First-principles data

| formula | symmetry | system | method | remark | result |
|---|---|---|---|---|---|
| monoclinic hafnium oxide | No. 14 | substitutional C impurity at the O site paired with a substitutional Si impurity at the Hf site, O site, CN = 4 (Hf), d_avg = 2.20 Å, M = 0 μB (q = 0), 1 μB (q = -1) | r²SCAN | it has rearranged away from the named sites; one charge is never the lowest (negative U) | mass-weighted displacement ΔQ between the charge states (0/-1) 4.40 amu^½ Å; largest displacement of an atom between the charge states (0/-1) 0.66 Å |
| zinc-blende GaAs | F-43m | Bi on Ga's site, net spin 0 μB at charge +2 and 1 μB at charge +1 | r²SCAN | - | mass-weighted displacement ΔQ between the charge states (+2/+1) 1.45 amu^½ Å; largest displacement of an atom between the charge states (+2/+1) 0.06 Å |